First-principles data

rhombohedral Ni3Cu3In2 in R-3m, No. 166 | DFT-PBE (remark: without LO-TO splitting) | highest zone-center phonon 214 cm⁻¹
tetragonal Ba2TiSnO6 in P4/mmm, No. 123, (001)-plane biaxial strain: -1.5% | DFT-PBEsol (remark: doubtful) | electron effective mass 0.63 electron masses